formula; space group; case; method; result
PtPdRb2O4; Amm2, orthorhombic; -; OFR2; D(E) averaged from about 0.2 eV below to about 0.2 eV above EF 0.770 states/eV per atom
InHf2Te4; P2/m, monoclinic; uniaxial strain ε = +1% along [010]; HSE06; "D(E) averaged from about 0.2 eV below to about 0.2 eV above EF 0.324 states/eV per atom; energy difference ΔE with respect to the unstrained lattice 0.602 meV atom⁻¹; longitudinal stress in uniaxial tension (+) or compression (−) 0.601 GPa"
ordered Sr0.5Ca0.5CuAl3; Amm2, orthorhombic; -; r2SCAN+rVV10; D(E) averaged from about 0.2 eV below to about 0.2 eV above EF 0.340 states/eV per atom
PbFe7; I4/mmm, tetragonal; -; r²SCAN; "D(E) averaged from about 0.2 eV below to about 0.2 eV above EF 0.567 states/eV per atom; degree of spin polarisation around EF -40.60 %; largest single-site spin moment (m_max) 2.815 Bohr magnetons"